DFT results

DFT (LDA) gives RbAgF6 (space group R-3m) (remark: doubtful: it includes the strain energy of another functional's geometry) a ΔE_f of -1.54 eV per atom. DFT-r2SCAN predicts that tetragonal Ag1 Zn5 (space group P4/mmm, #123) has a ΔE_f of 0.02 eV per atom. MACE-MPA-0 (machine-learned potential) gives orthorhombic Ta2 Zn1 (space group Fmmm, #69) a ΔE_f of 0.02 eV per atom. DFT-r2SCAN gives tetragonal Cs1 Na2 Se4 V1 (space group I-42m, #121) a ΔE_f of -1.16 eV per atom. DFT-r2SCAN gives monoclinic S6 Se1 Sn2 Ta2 Te1 (space group Cm, #8) a ΔE_f of -0.73 eV per atom. MS-PBEl gives Y4AsSb2Se (space group P2/m) a ΔE_f of -1.49 eV per atom. PET-OMat-S+D3(BJ) (machine-learned potential) predicts that tetragonal carbon diselenide (space group P42/mnm, #136) (relaxed from P41212) has a ΔE_f of 0.74 eV per atom. rVV10 gives Ni3Ga (space group I4/mmm) (remark: doubtful: it includes the strain energy of another functional's geometry) a ΔE_f of -0.23 eV per atom.